Computed values

MgBe2S3 in #9 was studied in r2SCAN+D4, where its calculated band gap equals 3.61 eV.
Within DFT-r2SCAN, FrCsBr2Cl2 in #2 is found to have a mean electronic relative permittivity of 3.056 and a long-wavelength refractive index (mean over directions) of 1.748.
Experimentally, BeSe (F-43m) has a band gap of 4.0 eV. wurtzite beryllium selenide in #186 was studied in DFT-HSE06, where its calculated band gap equals 4.16 eV.
Within DFT-PBEsol, LaWN3 in Pmc21 is found to have a formation energy of -1.13 eV/atom.